At the PBEsol level, a (001)-oriented surface of CoNi2 intermetallic (space group C2/c) (thickness t = 12.0 Å) shows a net moment of 1.00 μB/atom.
At the r2SCAN+D3(BJ)-ATM level, palladium replacing titanium (Pd_{Ti}) in anatase (titanium dioxide) (substitution level 1/10) shows a calculated widest gap near the Fermi level of 1.986 eV and a calculated gap between filled and empty levels of 1.986 eV. Experimentally, undoped TiO2 (anatase, I41/amd) has a band gap of 3.2 eV (bulk).
According to SevenNet-l3i5 (machine-learned potential), a (010)-oriented surface of SrPtZn intermetallic (space group Pnma) (thickness t = 8.9 Å) has a surface energy of 0.59 J/m2.
At the HSE06 level, a (100)-oriented surface of TiRh2Sn intermetallic (space group I4/mmm) (thickness t = 6.1 Å) shows a work function of 4.22 eV.
According to HSE06, a sheet of Sn3S5Se (remark: doubtful) has an electron affinity of 4.90 eV.
According to HSEsol, In substituting for Ga in SrAu2ZnGa (space group I-4m2) (1 in 5) has a density of states within about 0.4 eV of the Fermi level of 0.408 states/eV per atom.
According to HSE06, a neutral gold interstitial (Au_{i}) in Ba6Au2Al intermetallic (space group Fmmm) (27-atom cell, μi = μi(pure element)) (remark: doubtful: it includes the strain energy of another functional's geometry) has a defect formation energy of -0.90 eV.
According to PBEsol, calcium magnesium sulfide (CaMg2S3) (space group P-3m1) has a volume of 19.0 Å³/atom.
According to HSE06, zirconium gallium tin carbide (Zr4GaSnC2) (space group P-6m2) has a density of states within about 0.2 eV of the Fermi level of 0.261 states/eV per atom.
According to r2SCAN, La3PSe2 (space group Immm) has an energy of formation of -2.18 eV/atom.
According to HISS, a (010)-oriented surface of scandium zirconium nitride (ScZr5N6) (space group C2/m) (thickness t = 9.6 Å) has a work function of 2.33 eV.
At the PBEsol+DMFT level, HfTaFe2Ga10 intermetallic (space group I4/mmm) shows a largest lasting moment of a d shell in the paramagnet of 0.243 μB, a largest instantaneous moment of a d shell of 1.696 μB and a mass enhancement of the quasiparticles of 1.195.
According to OFR2, tantalum replacing tellurium (Ta_{Te}) in Fr4TeO5 (space group I4) (substitution level 1/4) (remark: doubtful: it includes the strain energy of another functional's geometry) has a substitution energy of -5.14 eV.
At the HSE06 level, rhenium replacing niobium (Re_{Nb}) in L12 Ru3Nb (space group Pm-3m) (substitution level 1/8) (remark: doubtful) shows a substitution energy of 0.74 eV.
According to N12, a (100)-oriented surface of Zn2SrGeSi (space group I4mm) (thickness t = 6.5 Å) has a calculated band gap of 0.00 eV.
At the PBEsol level, scandium bismuth selenide (ScBiSe) (space group P4/nmm) shows a bulk modulus of 55 GPa.
At the optB88-vdW level, a (001)-oriented surface of lanthanum orthoantimonate (space group C2/c) (thickness t = 10.2 Å) shows an electron affinity of 3.63 eV.
According to r2SCAN, a neutral vacancy on the gallium sublattice (V_{Ga}) (next to 4 As) in ordered GaAs0.75Sb0.25 (space group Pmm2) (32-atom cell, μi = μi(pure element)) has a defect formation energy of 3.55 eV.
According to MS-PBEl, a (110)-oriented surface of ordered MgIn0.8Al0.2 (space group P4/mmm) (thickness t = 9.0 Å) (remark: doubtful: it includes the strain energy of another functional's geometry) has a surface energy of 0.65 J/m2.
At the HSE06 level, La3YSb3Bi (space group Immm) shows a calculated band gap of 0.00 eV.
According to MACE-MPA-0 (machine-learned potential), a neutral Co vacancy (site 1 of 3) in MnCo5Al4 (space group P4/mmm) (40-atom cell, from the pure elements) has a defect formation energy of 1.28 eV.
According to optB88-vdW, a thin (010)-oriented layer of Hf2ZrIn3 intermetallic (~13 Å slab cut parallel to {110} of the tetragonal parent structure, with Sn occupying the outermost In sites) (remark: doubtful) has a density of states within about 0.2 eV of the Fermi level of 0.634 states/eV per atom.
According to MACE-MPA-0 (machine-learned potential), Ga6AsP4Sb (space group P1) has a shear modulus (Hill average) of 27.57 GPa, a Young's modulus (Hill average) of 72.13 GPa, a highest zone-centre vibration of the computed cell of 358.7 cm⁻¹, an energy of mixing from Ga6P5Sb and Ga6As5Sb in the Cm structure of 4.365 meV/atom, a Poisson's ratio (Hill average) of 0.308 and a Vickers hardness (empirical estimate) of 4.164 GPa.
At the optB88-vdW level, a thin (10-10)-oriented layer of tantalum niobium phosphide (Ta2NbP3) (~10 Å slab cut parallel to {11-20} of the hexagonal parent structure, with Mo occupying the outermost Ta sites) shows a work function of 4.40 eV.
At the r2SCAN level, a (100)-oriented surface of titanium tantalum niobium nitride (Ti2TaNbN4) (space group I4/mmm) (thickness t = 8.6 Å) shows a mean distance to the nearest neighbour of 2.110 Å, a distance between the film's outermost nuclei of 6.991 Å and a shortest distance between two atoms of 2.039 Å.
At the r2SCAN level, a (100)-oriented surface of indium gallium aluminum phosphide (InGaAl2P4) (space group I-42m) (thickness t = 5.6 Å) shows an electron affinity of 4.14 eV.
According to r2SCAN+rVV10, mercury replacing boron (Hg_{B}) in BaB2VO6 (space group R-3) (substitution level 1/8) has a net spin moment of the cell of 3 μB and a largest spin moment on one atom of 0.891 μB.
At the rev-vdW-DF2 level, a (100)-oriented surface of rhodium antimonide (Rh2Sb) (space group Pnma) (thickness t = 8.5 Å) shows a density of states within about 0.4 eV of the Fermi level of 0.920 states/eV per atom.
According to HSEsol, a neutral Mn vacancy (12-fold site) in TiMn12 (space group C2/m) (26-atom cell) has a density of states within about 0.4 eV of the Fermi level of 0.814 states/eV per atom.
At the r2SCAN-L level, an ultrathin sheet of Cu2TeCl6 shows an ionization energy of 5.92 eV.
According to r2SCAN+SOC, lanthanum gallium silicide (LaGa2Si2) (space group P-3m1) has an energy of formation of -0.40 eV/atom.
According to AM05, germanium replacing platinum (Ge_{Pt}) in L12 Pt3Cr (16.7% Ge doping) has a density of states within about 0.4 eV of the Fermi level of 0.813 states/eV per atom, a spin polarisation near the Fermi level of 43.62 %, a net spin moment of the cell of 6.553 μB and a largest spin moment on one atom of 2.972 μB.